| crystal | symmetry | case | method | result | lab value |
|---|---|---|---|---|---|
| AsBGaN | P-6m2 | -1% [11-20] uniaxial strain | DFT-LDA | E_strained − E_unstrained 1.713 meV per atom; uniaxial stress (+ tensile, − compressive) -3.556 GPa | - |
| C | Fd-3m | -0.5% biaxial strain in the (111) plane | DFT (PBEsol) | unit cell dimension a 3.546 angstrom; ρ 3.580 g/cm^3; average nearest-neighbor distance 1.534 angstrom; d_min(C–first shell) 1.534 angstrom; maximum distance from C to its first-shell neighbors 1.540 angstrom; (111) out-of-plane strain 0.058 % | unstrained C (diamond, Fd-3m): a = 3.57 Å (natural diamond), density = 3.52 g/cm³ (300 K) |
| Ag2AlPd | F-43m | - | revPBE | V/N 16.6 Å^3/atom | - |
| BiO6Sr2Ta | Amm2 | (010)-plane biaxial strain: +2%, cell clamped out of plane | DFT (PBEsol) | E_strained − E_unstrained 4.630 meV per atom; average in-plane stress (σ_xx + σ_yy)/2 (tensile > 0) 2.430 GPa | - |
| MoNbS4 | P-6m2 | +4.5% (0001) biaxial strain | GFN1-xTB (tight binding) | V/N 18.4 Å^3/atom | - |
| GeSeSnTe | Pmn21 | +1.5% axial strain along [100] at fixed cross-section | rev-vdW-DF2 | m_h* (harmonic average over directions) 0.190 m0; E_strained − E_unstrained 1.127 meV per atom; uniaxial stress (+ tensile, − compressive) 0.927 GPa | - |
| HfS4Sn | C2/m | - | rev-vdW-DF2 | unit cell dimension a 13.23 angstrom; cell length b 3.641 angstrom; unit cell dimension c 6.394 angstrom; ρ 5.180 g/cm^3; average nearest-neighbor distance 2.558 angstrom; β (conventional cell) 117.7 ° | - |
| AlCd2Ni | Pm | - | DFT (PBE) | electronic density of states near the Fermi level (within about 0.2 eV) 0.417 states/eV per atom | - |